Relaxed structures from a DFT study of interstitial Ar in GaAl3P4 (P-43m)

They can include metastable forms and reference structures, such as a clean host or a free molecule. Learned potentials proposed many of the starting structures, and made any amorphous part.

A periodic cell (Al36ArGa12P48), relaxed in r2SCAN:
97
Lattice="5.4726 10.9453 5.4726 5.4726 5.4726 -10.9453 -5.4726 10.9453 -5.4726" pbc="T T T"
P 1.252 17.766 -15.055
Al 2.657 16.324 -13.599
P 4.1 12.302 -12.314
P 1.317 14.981 -12.26
P 4.107 23.267 -12.306
P 4.109 17.773 -12.194
Ga 5.468 10.949 -10.943
Al 2.749 13.652 -10.932
Ga -0.01 16.414 -10.929
Ga 5.483 16.397 -10.898
Al 2.73 19.147 -10.901
Ga 5.459 21.895 -10.926
P 4.113 9.566 -9.599
P 1.382 12.297 -9.579
P -1.371 15.041 -9.581
P 4.1 15.025 -9.562
P 1.362 17.771 -9.557
P 4.104 20.52 -9.561
P 6.837 23.248 -9.567
Al 5.444 8.203 -8.203
Al 2.77 10.938 -8.243
Al 8.206 10.973 -8.202
Al 0.014 13.677 -8.238
Al 5.478 13.666 -8.214
Al 2.732 16.394 -8.203
Al 0 19.142 -8.208
Al 5.476 19.14 -8.21
Al 2.731 21.878 -8.201
Al 8.208 21.876 -8.208
Al 5.45 24.595 -8.209
P -1.364 12.295 -6.951
P 1.46 9.483 -6.929
P 4.121 12.297 -6.86
P 4.106 17.771 -6.855
P 4.105 6.817 -6.84
P 6.856 9.557 -6.849
P 1.366 15.035 -6.832
P 6.847 15.03 -6.849
P 1.368 20.508 -6.842
P 6.842 20.51 -6.846
P 4.09 23.244 -6.834
Ga 0.127 10.817 -5.594
Al -2.814 13.75 -5.552
Al 2.765 8.169 -5.464
Ga 5.482 10.925 -5.484
Al 2.778 13.673 -5.487
Al 8.201 13.664 -5.466
Ga 5.485 16.406 -5.488
Ga 10.9 16.393 -5.482
Ga 0.013 16.459 -5.483
Al 2.75 19.142 -5.486
Al 8.214 19.142 -5.486
Ga 5.479 21.881 -5.476
Al 2.733 24.616 -5.47
P 1.379 6.829 -4.112
P -1.359 9.465 -4.112
P 4.123 9.554 -4.114
Ar -1.383 12.33 -4.082
P 1.483 12.299 -4.106
P 6.84 12.294 -4.105
P 4.123 15.044 -4.115
P 9.56 15.022 -4.099
P -1.359 15.163 -4.111
P 1.391 17.797 -4.102
P 6.861 17.762 -4.126
P 4.117 20.499 -4.124
Al 2.748 5.471 -2.755
Al 2.763 16.417 -2.755
Al 5.481 19.114 -2.777
Al 2.734 21.861 -2.774
Al 0.014 8.168 -2.729
Al 2.778 10.919 -2.731
Al 5.476 13.666 -2.742
Al 0.084 13.753 -2.654
Al 8.208 16.397 -2.735
Al 0.01 19.15 -2.733
P 1.321 4.14 -1.427
P 4.094 6.847 -1.384
P 1.364 9.576 -1.373
P 4.112 12.308 -1.366
P 6.841 15.032 -1.372
P 4.117 17.779 -1.388
P 1.374 20.517 -1.364
P 1.426 15.095 -1.318
Al 2.734 8.207 -0.008
Ga 5.472 10.933 -0.002
Al 2.757 13.665 0.016
Ga 5.479 16.409 -0.008
Al 2.732 19.111 -0.012
P 1.367 6.845 1.361
P 4.108 9.561 1.365
P 1.387 12.306 1.382
P 6.837 12.299 1.36
P 4.108 15.049 1.365
Al 2.741 10.924 2.731
Al 5.459 13.66 2.714
P 4.093 12.302 4.083

A periodic cell (Al36ArGa12P48, charge +2), relaxed in r2SCAN:
97
Lattice="5.4726 10.9453 5.4726 5.4726 5.4726 -10.9453 -5.4726 10.9453 -5.4726" pbc="T T T"
P 1.31 17.841 -14.984
Al 2.721 10.99 -13.693
Al -0.02 13.73 -13.701
Al 2.709 16.47 -13.657
P 1.355 15.077 -12.323
P 4.093 17.81 -12.3
Al 2.711 8.256 -10.959
Ga 5.447 10.969 -10.96
Ga 0.074 11.087 -11.034
Al 2.766 13.757 -10.961
Ga -0.019 16.438 -10.965
Ga 5.381 5.613 -10.867
Al 2.738 19.182 -10.938
Ga 5.47 21.897 -10.908
P 4.091 9.604 -9.588
P 6.821 12.328 -9.584
P 1.429 12.368 -9.63
P -1.416 15.062 -9.628
P 4.11 15.095 -9.555
P 1.358 17.8 -9.593
P 4.125 20.5 -9.552
P 6.857 17.723 -9.531
Al 0.094 8.381 -8.255
Al -0.014 13.649 -8.32
Al 2.72 5.518 -8.22
Al 5.449 8.282 -8.174
Al 2.757 10.996 -8.233
Al -2.725 11.06 -8.195
Al 5.472 13.706 -8.204
Al 2.715 16.462 -8.217
Al 0.002 19.131 -8.211
Al 5.489 19.126 -8.19
Al 2.744 21.824 -8.166
P 1.349 14.994 -6.926
P 9.521 17.832 -6.863
P 6.834 20.556 -6.872
P 4.077 23.304 -6.893
P 4.087 6.874 -6.845
P 6.856 9.619 -6.831
P 1.411 9.667 -6.822
P 4.109 12.338 -6.847
P -1.365 12.397 -6.83
P 6.86 15.023 -6.818
P 4.095 17.782 -6.79
P 1.418 20.426 -6.742
Ga -0.628 15.864 -6.094
Al 2.734 8.241 -5.489
Ga -0.009 10.994 -5.476
Ga 5.469 10.956 -5.467
Al 2.705 13.647 -5.484
Al -2.853 13.651 -5.48
Al 8.223 13.653 -5.453
Ga 5.506 16.421 -5.471
Al -2.791 8.38 -5.373
Al 3.023 19.28 -5.319
Ar 0.485 17.796 -5.001
P 1.191 6.898 -4.277
P 4.111 9.576 -4.09
P -1.355 9.666 -4.059
P 1.376 12.31 -4.089
P 6.88 12.253 -4.085
P -1.458 14.995 -4.117
P 4.169 14.953 -4.149
P 9.542 15.084 -4.107
P 6.824 17.833 -4.104
P 4.258 20.777 -4.088
P 2.346 18.222 -3.124
Al 2.507 5.447 -2.961
Al -0.018 13.647 -2.76
Al -0.022 8.241 -2.735
Al 2.743 10.929 -2.723
Al 5.496 13.588 -2.743
Al 2.8 16.058 -2.669
Al 0.151 19.277 -2.443
P 3.843 6.806 -1.624
P 3.928 18.123 -1.538
P 1.311 4.118 -1.41
P -1.379 6.878 -1.382
P 1.378 9.574 -1.357
P 6.799 15.064 -1.437
P -1.323 17.781 -1.373
P 4.121 12.265 -1.348
P 1.321 14.955 -1.3
P 1.383 20.779 -1.212
Ga 5.391 16.336 -0.077
Al 2.732 8.186 0.008
Ga 5.497 10.896 0.032
Ga 0.003 10.956 0.003
Al 2.723 13.586 0.028
Al 8.175 13.693 -0.042
P 4.03 15.062 1.329
P 4.201 9.477 1.425
P 6.823 12.346 1.352
P 1.362 17.833 1.36
Al 2.721 5.516 2.722
Al 5.427 13.692 2.706
Al 2.776 10.876 2.751

A periodic cell (Al36ArGa12P48, charge +1, atomic moments summing to 0.5 μB), relaxed in r2SCAN:
97
Lattice="5.4726 10.9453 5.4726 5.4726 5.4726 -10.9453 -5.4726 10.9453 -5.4726" pbc="T T T"
P 1.364 17.78 -15.027
Al 0.053 13.67 -13.698
P 4.117 12.301 -12.285
P 1.387 15.042 -12.309
Ga 0.065 10.969 -11.009
Ga 5.404 5.485 -10.869
Al 2.724 8.206 -10.898
Al -2.575 13.533 -10.909
Al 2.754 13.69 -10.929
Ga 0.024 16.402 -10.926
Al 2.738 19.16 -10.948
P 4.113 9.574 -9.557
P 1.391 12.312 -9.58
P 6.841 12.323 -9.565
P -1.346 15.032 -9.551
P 4.118 15.062 -9.576
P 1.378 17.794 -9.571
P 6.825 17.811 -9.577
P 4.11 20.535 -9.599
Al 0.022 8.341 -8.327
Al 2.767 5.463 -8.154
Al 5.492 8.217 -8.191
Al -2.726 10.927 -8.197
Al 2.746 10.947 -8.198
Al 8.21 10.952 -8.205
Al 0.029 13.661 -8.195
Al 5.468 13.688 -8.2
Al 2.741 16.419 -8.209
Al 8.172 16.426 -8.202
Al 5.459 19.171 -8.211
Al 2.736 21.903 -8.249
P 6.874 20.499 -6.85
P 1.354 20.563 -6.886
P 4.179 23.215 -6.908
P 4.136 6.834 -6.825
P 1.367 9.575 -6.837
P 6.844 9.594 -6.832
P -1.361 12.305 -6.84
P 4.094 12.33 -6.838
P 1.375 15.05 -6.842
P 6.819 15.062 -6.829
P 9.513 17.735 -6.756
P 4.09 17.808 -6.845
Ga -0.087 16.395 -5.558
Al 2.752 8.193 -5.497
Al -2.854 8.346 -5.471
Ga 0.007 10.949 -5.464
Ga 5.463 10.958 -5.477
Al 2.745 13.698 -5.457
Al 8.203 13.697 -5.48
Ga 5.454 16.44 -5.468
Al 2.713 19.201 -5.525
Al -2.716 13.652 -5.44
Ga 0.627 4.83 -4.839
P 1.182 17.875 -4.289
P 4.106 20.613 -4.209
P 1.416 6.839 -4.055
P -1.368 9.573 -4.109
P 4.082 9.586 -4.12
P 1.372 12.326 -4.102
P 6.829 12.342 -4.117
P 9.565 15.019 -4.061
P -1.372 15.051 -4.097
P 4.082 15.101 -4.08
P 6.836 17.762 -4.053
Al 2.5 16.529 -2.979
Al 5.467 8.229 -2.765
Al -0.056 19.2 -2.757
Al -2.682 5.456 -2.708
Al 2.788 5.464 -2.68
Al -0.031 8.19 -2.722
Al -2.725 10.946 -2.726
Al 2.725 10.95 -2.74
Al 0.013 13.696 -2.731
Al 5.469 13.678 -2.723
Al 0.048 2.571 -2.559
P 3.451 18.535 -2.041
P 4.081 6.887 -1.391
P 1.345 9.581 -1.388
P -1.367 12.333 -1.378
P 4.101 12.32 -1.367
P 1.387 15.099 -1.396
P -1.374 17.809 -1.377
P 1.255 20.619 -1.368
P 1.401 4.078 -1.337
P 7.032 14.87 -1.32
Ar 4.379 16.335 -0.995
Ga 0.021 5.456 0.021
Al 2.705 8.225 -0.004
Ga -0.006 10.961 -0.008
Ga 5.474 10.95 0.002
Al 2.742 13.672 0.005
Ga 0.001 16.436 -0.019
P 4.059 9.616 1.353
P 6.866 12.289 1.389
P 1.429 17.758 1.352
P 4.157 14.844 1.584

A periodic cell (Al18ArGa6P24, charge +2), relaxed in r2SCAN with forces of up to 0.16 eV/Å left:
49
Lattice="-5.4726 -5.4726 5.4726 -5.4726 5.4726 5.4726 -5.4726 0 -10.9453" pbc="T T T"
Al -8.151 -0.149 -8.235
P -6.926 1.371 -6.893
Al -8.214 -2.778 -5.528
Ga -5.6 0.115 -5.476
Ga -10.938 -0.135 -5.41
Al -8.104 2.688 -5.322
P -9.663 -4.096 -4.211
P -6.826 -1.398 -4.205
P -9.533 1.29 -4.076
P -12.218 3.99 -4.069
Al -3.011 0.076 -2.915
Al -10.969 -2.782 -2.755
Al -8.19 -0.128 -2.777
Al -10.855 2.63 -2.677
Al -5.529 2.789 -2.67
P -6.902 -3.895 -1.555
P -9.625 -1.396 -1.41
P -4.03 -1.433 -1.416
P -6.775 1.203 -1.437
P -12.315 1.312 -1.386
P -14.855 -1.42 -1.201
P -9.45 4.354 -1.247
Al -8.252 2.289 -0.069
Al -8.253 -2.693 -0.035
Ga -11.005 -0.1 -0.018
Ga -5.444 -0.136 -0.003
P -7.842 4.455 0.342
P -9.749 -3.935 1.31
P -4.018 1.208 1.335
P -6.843 -1.434 1.361
P -9.633 1.212 1.397
P -12.336 -1.346 1.465
Ar -6.027 3.914 2.198
Al -13.706 0.148 2.615
Al -10.888 2.795 2.623
Al -5.492 -2.819 2.71
Al -8.181 -0.094 2.749
Al -4.833 2.133 3.302
P -6.909 -4.231 3.984
P -9.596 -1.403 4.145
P -4.117 -1.438 4.069
P -6.801 1.242 4.159
Ga -11.083 0.122 5.154
Al -8.198 -2.821 5.442
Ga -5.511 5.388 5.416
Al -8.171 2.648 5.491
P -6.864 -1.464 6.833
P -9.663 1.266 6.773
Al -8.213 -0.064 8.155

A periodic cell (Al18ArGa6P24, charge +2), relaxed in r2SCAN with forces of up to 0.16 eV/Å left:
49
Lattice="-5.4726 -5.4726 5.4726 -5.4726 5.4726 5.4726 -5.4726 0 -10.9453" pbc="T T T"
P -6.87 1.277 -6.992
P -9.471 -1.381 -6.902
Al -8.131 -2.763 -5.471
Ga -10.877 -0.086 -5.479
Ga -5.491 -0.031 -5.542
Al -8.166 2.687 -5.526
P -9.619 -4.144 -4.193
P -12.285 -1.381 -4.121
P -6.701 -1.441 -4.076
P -9.424 1.224 -4.142
Ar -11.293 3.867 -3.522
Al -2.745 0.197 -2.862
Al -10.929 -2.77 -2.781
Al -8.1 -0.117 -2.763
Al -13.624 -0.04 -2.739
Al -10.262 2.172 -2.182
P -9.56 -1.391 -1.417
P -6.904 1.433 -1.427
P -15.038 -1.348 -1.343
P -12.242 1.305 -1.337
P -3.97 -1.053 -1.242
P -9.374 4.111 -1.219
Al -8.192 -2.725 -0.059
Ga -10.906 -0.078 0.045
Ga -5.583 0.187 0
Al -8.092 2.75 0.139
P -2.348 -0.96 0.323
P -9.641 -4.045 1.253
P -12.314 -1.408 1.333
P -6.802 -1.341 1.26
P -4.241 1.587 1.316
P -9.503 1.34 1.392
P -6.845 4.177 1.46
Al -2.963 0.102 2.533
Al -5.389 -2.619 2.61
Al -10.95 -2.723 2.703
Al -8.162 -0.077 2.697
Al -13.656 -0.011 2.671
Al -10.821 2.677 2.795
Al -5.503 2.841 2.796
P -6.886 -3.831 3.9
P -6.744 1.255 4.038
P -9.605 -1.343 4.059
P -12.293 1.366 4.079
Ga -5.563 -5.259 5.12
Al -8.231 -2.637 5.436
Ga -10.991 -0.049 5.449
Al -8.228 2.344 5.397
P -9.613 1.264 6.859

A periodic cell (Al18ArGa6P24, charge +1, atomic moments summing to 0.5 μB), relaxed in r2SCAN with forces of up to 0.18 eV/Å left:
49
Lattice="-5.4726 -5.4726 5.4726 -5.4726 5.4726 5.4726 -5.4726 0 -10.9453" pbc="T T T"
P -6.779 1.249 -6.817
Ar -9.325 3.162 -5.939
Al -8.245 -2.747 -5.467
Ga -5.405 -0.111 -5.473
Ga -10.935 -0.027 -5.457
Al -7.617 2.046 -4.795
P -9.636 -4.117 -4.129
P -12.34 -1.357 -4.063
P -6.853 -1.406 -4.104
P -4.158 1.364 -4.091
P -9.569 1.113 -3.856
Al -2.791 0.025 -2.757
Al -10.966 -2.749 -2.703
Al -10.987 2.697 -2.749
Al -8.172 -0.195 -2.558
P -6.92 -4.075 -1.416
P -4.13 -1.34 -1.408
P -6.828 1.343 -1.358
P -9.603 4.038 -1.426
P -9.615 -1.471 -1.271
P -12.353 1.35 -1.35
Al -8.284 2.68 -0.072
Ga -10.965 -0.043 0.007
Ga -5.458 -0.003 0.021
Al -8.223 -2.772 0.06
P -7.014 4.153 1.21
P -1.375 -1.354 1.328
P -6.871 -1.336 1.365
P -9.604 1.35 1.363
P -4.126 1.407 1.408
P -12.263 -1.399 1.476
Al -5.661 2.811 2.549
Al -5.518 -2.693 2.719
Al -13.741 -0.022 2.723
Al -2.764 -0.023 2.749
Al -10.956 2.723 2.729
Al -10.875 -2.713 2.842
Al -8.203 0.036 2.75
P -7.032 -3.93 4.064
P -4.125 -1.385 4.107
P -6.806 1.415 4.105
P -9.591 -1.273 4.154
Ga -5.686 -5.266 5.419
Ga -11.028 0.071 5.425
Al -8.219 2.808 5.393
Al -8.302 -2.638 5.526
P -9.634 1.501 6.724
Al -8.223 0.164 8.07
P -10.279 -0.602 8.835

A periodic cell (Al18ArGa6P24, charge +1, atomic moments summing to 0.5 μB), relaxed in r2SCAN:
49
Lattice="-5.4726 -5.4726 5.4726 -5.4726 5.4726 5.4726 -5.4726 0 -10.9453" pbc="T T T"
P -6.867 1.325 -6.855
Al -8.239 -2.793 -5.506
Ga -5.472 -0.028 -5.504
Al -8.285 2.628 -5.471
Ga -10.914 -0.066 -5.432
P -9.591 -4.199 -4.205
P -6.826 -1.422 -4.146
P -9.584 1.288 -4.066
P -4.122 1.34 -4.133
P -12.291 4.107 -4.096
Al -11.009 -2.91 -2.894
Al -10.955 2.692 -2.762
Al -5.466 2.693 -2.764
Al -8.19 -0.057 -2.746
Al -2.729 0.028 -2.742
Al -5.474 -2.611 -2.618
P -9.627 -1.589 -1.563
P -12.527 1.304 -1.574
P -6.867 -4.096 -1.427
P -9.556 4.066 -1.362
P -4.089 -1.258 -1.288
P -6.857 1.384 -1.343
Ga -11.594 -0.662 -0.648
Ar -9.952 1.061 -0.104
Al -8.255 -2.772 -0.023
Ga -5.481 0.057 0.051
Al -7.982 2.957 0.076
P -6.894 -1.355 1.329
P -12.395 -1.463 1.364
P -4.108 1.382 1.394
P -6.66 4.279 1.403
P -8.916 2.01 2.091
Al -5.503 -2.721 2.696
Al -13.723 -0.005 2.701
Al -2.757 -0.028 2.725
Al -5.461 2.729 2.747
Al -8.1 -0.027 2.855
P -6.844 -4.087 4.083
P -9.597 -1.377 4.063
P -4.11 -1.399 4.086
P -4.091 4.064 4.085
P -6.747 1.357 4.191
Al -8.245 -2.756 5.439
Ga -10.894 0.094 5.38
Ga -5.494 5.422 5.399
Al -8.166 2.774 5.459
P -9.604 1.452 6.743
P -6.881 -1.415 6.802
Al -8.374 -0.047 8.027

A periodic cell (Al18ArGa6P24, charge +2), relaxed in HSE06:
49
Lattice="-5.4726 -5.4726 5.4726 -5.4726 5.4726 5.4726 -5.4726 0 -10.9453" pbc="T T T"
P -6.773 -1.292 -9.501
Al -8.193 0.051 -8.179
P -6.829 1.402 -6.829
Ga -5.472 0.002 -5.47
Al -8.284 2.671 -5.476
Al -8.201 -2.719 -5.444
P -9.69 1.341 -4.156
P -9.562 -4.118 -4.137
P -6.757 -1.395 -4.046
Al -10.954 -2.789 -2.823
Al -8.242 0.008 -2.793
Al -5.506 2.688 -2.754
Al -2.708 0.118 -2.725
Al -10.921 2.746 -2.706
Al -5.328 -2.559 -2.462
P -12.51 1.378 -1.562
P -6.847 -4.049 -1.458
P -9.598 -1.415 -1.46
P -6.929 1.392 -1.353
P -15.002 -1.31 -1.345
P -9.518 4.062 -1.266
P -4.067 -1.093 -1.216
Ga -11.556 -0.532 -0.575
Al -8.238 -2.753 -0.029
Ga -5.523 0.161 0.08
Al -7.941 2.892 0.153
Ar -10.443 1.424 0.511
P -6.789 -1.424 1.304
P -9.586 -4.087 1.351
P -12.415 -1.446 1.382
P -6.684 4.367 1.385
P -4.123 1.428 1.462
P -8.6 1.824 2.362
Al -5.445 -2.747 2.722
Al -13.723 -0.001 2.739
Al -5.407 2.916 2.717
Al -8.175 -0.349 2.784
P -6.991 1.665 3.958
P -6.815 -4.045 4.122
P -4.085 -1.363 4.073
P -9.657 -1.442 4.152
Ga -10.907 0.161 5.37
Ga -5.468 -5.445 5.457
Al -8.248 -2.781 5.489
Ga -5.51 -0.115 5.45
Al -8.194 2.951 5.545
P -9.57 1.483 6.726
P -6.917 -1.378 6.821
Al -8.355 0.027 8.05

A periodic cell (Al18ArGa6P24, charge +1, net moment 1 μB), relaxed in HSE06:
49
Lattice="-5.4726 -5.4726 5.4726 -5.4726 5.4726 5.4726 -5.4726 0 -10.9453" pbc="T T T"
Al -8.157 -0.03 -8.168
P -9.37 -1.562 -6.804
P -9.563 4.071 -6.831
P -6.818 1.251 -6.734
Al -8.18 2.687 -5.478
Ga -10.919 5.45 -5.462
Al -8.047 -2.905 -5.438
Ga -5.432 -0.076 -5.401
Ga -10.289 -0.67 -4.821
P -9.534 -4.153 -4.09
P -6.848 -1.399 -4.065
P -12.302 4.077 -4.11
P -9.5 1.348 -4.02
P -12.256 -1.602 -3.878
Al -5.469 -2.727 -2.728
Al -13.67 -0.048 -2.744
Al -2.724 0.001 -2.738
Al -10.959 2.701 -2.723
Al -10.872 -2.934 -2.569
Al -8.111 0.009 -2.637
P -9.503 -1.433 -1.366
P -4.188 -1.265 -1.362
P -12.267 1.254 -1.418
P -9.586 4.093 -1.395
P -6.816 1.436 -1.324
Ga -10.968 -0.119 -0.075
Al -8.147 -2.757 0.036
Ga -5.516 0.052 0.042
Al -8.232 2.771 -0.012
P -9.741 1.402 1.199
P -6.829 4.196 1.273
P -9.547 -4.111 1.375
P -12.307 -1.42 1.373
P -6.821 -1.355 1.42
P -4.087 1.343 1.419
Al -8.411 0.065 2.513
Al -5.439 2.858 2.618
Al -10.901 -2.741 2.74
Al -13.653 -0.039 2.737
Al -5.436 -2.788 2.762
P -7.477 2.085 3.435
P -6.816 -4.137 4.117
P -9.523 -1.362 4.091
P -12.309 1.381 4.069
Ar -6.565 -0.105 4.512
Ga -10.918 0.042 5.385
Al -8.172 -2.792 5.498
Al -8.318 2.863 5.474
P -9.54 1.344 6.813

A periodic cell (Al18ArGa6P24), relaxed in HSE06 with forces of up to 0.12 eV/Å left:
49
Lattice="-5.4726 -5.4726 5.4726 -5.4726 5.4726 5.4726 -5.4726 0 -10.9453" pbc="T T T"
P -6.859 1.377 -6.86
Al -8.297 -2.656 -5.562
Ga -5.482 0.05 -5.477
Al -8.22 2.713 -5.48
P -9.679 -4.127 -4.127
P -6.833 -1.272 -4.111
P -9.587 1.375 -4.107
Al -10.993 -2.755 -2.778
Al -8.189 0.048 -2.751
Al -2.723 0.012 -2.755
Al -10.967 2.729 -2.765
Al -5.466 2.713 -2.73
Al -5.383 -2.66 -2.649
P -9.48 -1.473 -1.474
P -12.319 1.348 -1.454
P -15.048 -1.365 -1.362
P -6.829 1.374 -1.355
P -6.824 -4.128 -1.268
P -4.047 -1.308 -1.31
P -9.636 4.032 -1.3
Ga -10.818 -0.139 -0.126
Al -8.179 -2.753 0.039
Ga -5.475 0.021 0.029
Ga -0.05 -0.011 -0.027
Al -8.169 2.725 0.029
P -9.57 -4.099 1.372
P -12.31 -1.459 1.362
P -6.835 -1.361 1.381
P -1.385 -1.373 1.362
P -9.486 1.346 1.376
Ar -12.335 1.39 1.391
P -4.101 1.395 1.37
P -6.825 4.089 1.4
Al -5.483 -2.745 2.717
Al -2.734 0.019 2.708
Al -13.771 -0.099 2.822
Al -8.179 -0.006 2.761
Al -5.463 2.732 2.762
P -4.16 -1.308 4.041
P -6.852 -4.096 4.079
P -9.585 -1.364 4.1
P -6.842 1.377 4.122
Al -8.22 -2.736 5.446
Ga -10.932 -0.018 5.52
Ga -5.493 0.014 5.488
Al -8.207 2.723 5.494
P -6.864 -1.375 6.816
P -9.573 1.362 6.854
Al -8.218 -0.017 8.185

A periodic cell (Al18ArGa6P24, charge +4), relaxed in HSE06:
49
Lattice="-5.4726 -5.4726 5.4726 -5.4726 5.4726 5.4726 -5.4726 0 -10.9453" pbc="T T T"
P -6.905 -1.442 -9.474
Al -8.144 0.146 -8.272
P -9.528 -1.056 -6.852
P -6.688 1.341 -6.919
Al -8.297 -2.58 -5.585
Al -8.08 2.678 -5.641
Ga -5.43 0.056 -5.378
Ga -10.775 5.03 -5.28
P -10.372 -3.717 -4.905
P -6.861 -1.375 -4.056
P -9.529 1.519 -4.057
Al -11.094 -2.573 -2.829
Ar -8.194 -4.331 -2.746
Al -8.21 0.023 -2.738
Al -8.211 3.231 -2.738
Al -5.324 -2.575 -2.643
Al -2.441 0.152 -2.616
Al -11.11 2.643 -2.599
P -9.554 -1.376 -1.417
P -3.99 -1.082 -1.407
P -12.567 1.325 -1.37
P -6.895 1.52 -1.415
P -9.734 3.96 -1.224
P -6.048 -3.717 -0.564
Ga -10.991 0.053 -0.1
Ga -5.403 0.157 0.005
Al -8.123 -2.581 0.114
Al -8.347 2.675 0.169
P -12.16 -1.514 1.222
P -4.035 1.497 1.332
P -9.331 -4.145 1.367
P -6.892 -1.054 1.376
P -9.735 1.335 1.447
P -6.88 4.037 1.454
Al -10.786 -2.828 2.601
Al -5.477 -2.314 2.738
Al -5.476 2.673 2.736
Al -8.274 0.146 2.799
P -9.517 -1.441 4
P -4.072 4.039 4.015
P -6.914 1.496 4.143
P -6.493 -3.729 4.355
Ga -11.121 -0.444 5.279
Al -8.254 2.913 5.416
Al -8.17 -2.561 5.529
Ga -5.544 0.155 5.464
P -9.931 1.75 6.594
P -6.955 -1.084 6.878
Al -8.507 0.15 8.083

A periodic cell (Al18ArGa6P24, charge +3, net moment 1 μB), relaxed in HSE06:
49
Lattice="-5.4726 -5.4726 5.4726 -5.4726 5.4726 5.4726 -5.4726 0 -10.9453" pbc="T T T"
P -6.815 -1.27 -9.575
P -6.802 1.375 -6.927
P -9.538 -1.169 -6.82
Al -8.168 2.751 -5.662
Al -8.184 -2.591 -5.516
Ga -5.508 0.072 -5.463
P -9.897 -3.723 -4.422
P -9.542 1.509 -4.086
P -6.801 -1.36 -4.033
Al -8.22 0.016 -2.76
Al -2.641 0.152 -2.809
Al -8.259 3.229 -2.761
Al -11.006 -2.567 -2.714
Al -11.138 2.705 -2.714
Al -5.317 -2.594 -2.59
Ar -7.991 -4.457 -2.37
P -4.019 -1.082 -1.405
P -12.531 1.35 -1.446
P -6.909 1.514 -1.448
P -9.523 -1.323 -1.336
P -9.784 3.916 -1.228
P -5.951 -3.72 -0.462
Ga -11.004 0.097 -0.093
Ga -5.425 0.158 0.018
Al -8.366 2.645 0.138
Al -8.071 -2.562 0.153
P -9.461 -4.103 1.23
P -12.216 -1.475 1.21
P -6.847 -1.072 1.445
P -4.074 1.497 1.356
P -6.935 4.006 1.419
P -9.737 1.337 1.472
Al -10.818 -2.788 2.575
Al -2.733 0.092 2.668
Al -5.495 -2.459 2.791
Al -8.272 0.135 2.82
Al -5.49 2.728 2.758
P -6.775 -3.992 4.03
P -9.503 -1.468 4.018
P -6.904 1.492 4.155
Ga -11.1 -0.468 5.309
Ga -5.497 -5.442 5.397
Ga -5.54 0.099 5.449
Al -8.184 2.988 5.423
Al -8.127 -2.713 5.46
P -9.809 1.76 6.623
P -6.905 -1.219 6.832
Al -8.446 0.074 8.037
P -9.62 -1.318 9.512

A periodic cell (Al18ArGa6P24, charge +2), relaxed in DD-RSH-CAM:
49
Lattice="-5.4726 -5.4726 5.4726 -5.4726 5.4726 5.4726 -5.4726 0 -10.9453" pbc="T T T"
P -6.775 -1.293 -9.495
Al -8.193 0.052 -8.177
P -6.831 1.409 -6.831
Ga -5.473 0.003 -5.471
Al -8.283 2.672 -5.471
Al -8.201 -2.718 -5.442
P -9.69 1.341 -4.156
P -9.56 -4.116 -4.134
P -6.758 -1.398 -4.044
Al -10.95 -2.786 -2.822
Al -8.242 0.008 -2.796
Al -5.507 2.687 -2.755
Al -2.708 0.12 -2.725
Al -10.918 2.746 -2.705
Al -5.33 -2.562 -2.463
P -12.51 1.385 -1.562
P -6.852 -4.047 -1.461
P -9.591 -1.414 -1.46
P -6.932 1.392 -1.357
P -14.995 -1.311 -1.347
P -9.516 4.059 -1.266
P -4.064 -1.096 -1.219
Ga -11.557 -0.532 -0.575
Al -8.239 -2.754 -0.029
Ga -5.524 0.161 0.081
Al -7.941 2.889 0.152
Ar -10.444 1.423 0.51
P -6.789 -1.431 1.304
P -9.584 -4.086 1.353
P -12.415 -1.446 1.389
P -6.686 4.364 1.388
P -4.12 1.429 1.466
P -8.603 1.818 2.359
Al -5.443 -2.747 2.724
Al -13.725 -0.001 2.741
Al -5.405 2.917 2.719
Al -8.179 -0.355 2.779
P -7 1.67 3.95
P -6.817 -4.042 4.12
P -4.082 -1.364 4.073
P -9.656 -1.45 4.152
Ga -5.519 -0.11 5.442
Ga -10.907 0.162 5.368
Ga -5.467 -5.446 5.457
Al -8.246 -2.782 5.492
Al -8.193 2.952 5.546
P -9.568 1.486 6.727
P -6.918 -1.379 6.825
Al -8.352 0.032 8.051

A periodic cell (Al18ArGa6P24, charge +1, net moment 1 μB), relaxed in DD-RSH-CAM:
49
Lattice="-5.4726 -5.4726 5.4726 -5.4726 5.4726 5.4726 -5.4726 0 -10.9453" pbc="T T T"
Al -8.157 -0.028 -8.168
P -9.37 -1.561 -6.811
P -9.56 4.07 -6.832
P -6.82 1.252 -6.734
Al -8.18 2.687 -5.478
Ga -10.919 5.451 -5.462
Al -8.049 -2.903 -5.442
Ga -5.431 -0.077 -5.399
Ga -10.289 -0.673 -4.821
P -9.532 -4.147 -4.088
P -6.854 -1.401 -4.063
P -12.304 4.076 -4.108
P -9.503 1.354 -4.023
P -12.263 -1.601 -3.878
Al -5.471 -2.727 -2.728
Al -13.671 -0.046 -2.743
Al -2.724 0.001 -2.738
Al -10.96 2.701 -2.724
Al -10.875 -2.932 -2.57
Al -8.114 0.014 -2.64
P -6.839 -4.09 -1.406
P -9.499 -1.435 -1.371
P -4.183 -1.272 -1.365
P -12.267 1.256 -1.42
P -9.584 4.091 -1.399
P -6.817 1.44 -1.326
Ga -10.966 -0.121 -0.075
Al -8.147 -2.756 0.036
Ga -5.515 0.051 0.04
Al -8.232 2.771 -0.013
P -9.737 1.405 1.203
P -6.832 4.189 1.279
P -9.544 -4.108 1.377
P -12.309 -1.423 1.376
P -6.823 -1.357 1.422
P -4.082 1.344 1.419
Al -8.407 0.065 2.517
Al -5.436 2.853 2.622
Al -10.9 -2.741 2.741
Al -13.654 -0.038 2.736
Al -5.437 -2.788 2.762
P -7.474 2.084 3.438
P -6.819 -4.136 4.114
P -9.519 -1.365 4.09
Ar -6.562 -0.107 4.515
Ga -10.92 0.04 5.386
Al -8.17 -2.792 5.497
Al -8.315 2.859 5.478
P -9.541 1.345 6.816
